Simulation summary

Formula & Symmetry & Case & Method & Remark & Result & measured \\
\hline
CuCd2InS4 & I-42m & - & HSE06 & - & theoretical band gap 1.50 eV & - \\
LuPtAl & Pnma & - & r2SCAN & - & volume 18.7 Å³ per atom & - \\
Cu2CoSiO5 & C2/m & - & HSE06, on the structure from r2SCAN+U, of the electrons alone, at long wavelengths & - & birefringence 0.077; refractive index 1.895 & - \\
Rb2V3O8 & P4bm & - & HSE06, on the structure from r2SCAN+U, of the electrons alone, at long wavelengths & - & birefringence 0.198; refractive index 1.762 & - \\
AgBiTe$_2$ & R-3m & - & r2SCAN+rVV10 & - & magnetic moment 0.00 μB per atom & - \\
GaSCl & Pca2$_1$ & - & r2SCAN+rVV10 & without LO-TO splitting & highest zone-center phonon 423 cm⁻¹ & - \\
V & Im-3m & - & r2SCAN & - & resistivity at 300 K of a square wire 8 nm wide in r2SCAN, with any correction for spin-orbit coupling 32.3 μΩ cm; Drude lifetime of the electrons at 300 K 2.62 fs; phonon-limited resistivity at 77 K by Ziman's formula in r2SCAN, with any correction for spin-orbit coupling 4.03 μΩ cm; plasma energy in r2SCAN 8.22 eV; rise of the phonon-limited resistivity with temperature at 300 K in r2SCAN, with any correction for spin-orbit coupling 0.366 % per K; ratio of the highest to the lowest resistivity by direction in r2SCAN, with any correction for spin-orbit coupling 1.00 & plasma energy = 4.92 eV (from infrared Drude fit, optical) \\
Fe2Co4GaSi & R-3m & - & r2SCAN+DMFT at 600 K with a fixed double counting & - & resistivity's change with a tenth of the assumed scattering rate 9 %; paramagnet's power factor at 600 K by DMFT 5.7 μW/(cm K²); paramagnet's electronic thermal conductivity at 600 K by DMFT 9.2 W/(m K) & - \\
AgHg$_2$InS$_4$ & Cm & - & HSE06 & - & theoretical least direct gap 0.67 eV & - \\
CuV$_2$O$_6$ & P-1 & - & r2SCAN+U, with HSE06's ε∞ & - & highest vibration at Γ, with the longitudinal shift 1017 cm⁻¹; static birefringence 1.285 & - \\
ScGaO$_3$ & P6$_3$cm & - & HSE06 & - & theoretical least direct gap 5.16 eV & - \\
hexagonal Y$_2$O$_2$S & P-3m1 & - & r2SCAN+rVV10 & - & bulk modulus 130 GPa & - \\
Sc4SiSe3 & I4/mmm & - & r2SCAN & - & product of λ and the phonons' mean square energy in r2SCAN, with any correction for spin-orbit coupling 161 meV²; logarithmic mean energy of the phonons that couple in r2SCAN, with any correction for spin-orbit coupling 21.1 meV & - \\
LaCrSbO$_6$ & Cc & temperature: 300 & HSE06 & - & share of the heat-carrying phonons' scattering that is by four-phonon collisions at 300 K by the Boltzmann equation in HSE06 4.6 %; free path beyond which half of the heat is carried at 300 K by the Boltzmann equation in HSE06 23.7 nm & - \\
Zn$_2$InPN$_4$ & Pmn2$_1$ & - & HSE06 & - & theoretical band gap 2.81 eV & - \\
AlGeTe3 & P-31m & - & r2SCAN+rVV10 & - & static dielectric constant 14.1 & - \\
Cu$_3$As & Pm-3m & - & r2SCAN & - & root-mean-square Fermi velocity 10.04 10⁵ m/s; plasma frequency along a 7.54 eV; plasma frequency along b 7.54 eV; plasma frequency along c 7.54 eV & - \\
Ge$_5$S$_6$ & R-3m & - & r2SCAN+D4 & - & formation energy -0.22 eV per atom & - \\
Mg$_2$HgZnSe$_4$ & I-42m & - & r2SCAN+rVV10 & - & lattice thermal conductivity in its best direction at 300 K by the Boltzmann equation in r2SCAN 2.49 W/(m K) & - \\
Y$_5$SbSe$_4$ & Immm & - & r2SCAN+rVV10, with independent particles & - & film's extinction coefficient k at 365 nm 1.04; film's refractive index n at 365 nm 2.27 & - \\
Zn2HfO4 & P4122 & - & B3LYP & - & theoretical band gap 4.78 eV & - \\
YCrO$_3$ & Pnma & start: r²SCAN & spin-polarised G0W0@r2SCAN & - & margin from the conduction edge up to the lowest empty d level by G0W0 from r2SCAN 0.00 eV & - \\
Bi3FeO7 & C2221 & - & r2SCAN & - & magnetic moment 0.00 μB per atom & - \\
Y2Pt3Ga5 & Cmc21 & - & r2SCAN with the coupling to phonons & - & Sommerfeld coefficient γ in r2SCAN 14.80 mJ/(mol K²) & - \\
Ta$_2$W$_5$ & R-3m & - & r2SCAN & - & density 18.56 g/cm³; energy above competing phases 3 meV/atom; cohesive energy 8.06 eV/atom; states at Fermi level 0.35 per eV per atom & - \\
zinc-blende CdTe & F-43m & temperature: 300 & HSE06 & - & lattice thermal conductivity along c at 300 K by the Boltzmann equation in HSE06 6.84 W/(m K) & thermal conductivity = 6.3 W/(m K) (cubic, 300 K) \\
Fe$_3$Zn$_{10}$ & Fmm2 & - & r2SCAN & - & largest atomic moment 2.84 μB; magnetisation 0.47 T; size of the spin polarisation at Fermi level 50 %; lead of parallel spins over the best other order 6 meV per magnetic atom & - \\
Bi$_4$Te$_3$Se$_3$ & R3m & temperature: 600, bands: hse06 & Boltzmann transport at a constant relaxation time (r2SCAN's bands fitted to HSE06's, with spin-orbit coupling) & - & Seebeck coefficient without doping at 600 K -36 μV/K & - \\
Pb$_2$PoTe(10-11) surface & R-3m & - & r2SCAN+rVV10 & - & surface energy 0.45 J/m² & - \\
Hg2ZnTe3 & Cc & - & HSE06 & - & theoretical band gap 0.66 eV & - \\
InGeS$_3$ & P-31m & - & r2SCAN+rVV10 & - & bulk modulus 35 GPa & - \\
AuPd$_8$Te$_2$ & Pnma, no. 62 & - & r2SCAN & - & density 11.89 g/cm³; energy above competing phases 42 meV/atom; cohesive energy 3.89 eV/atom; states at Fermi level 0.44 per eV per atom & - \\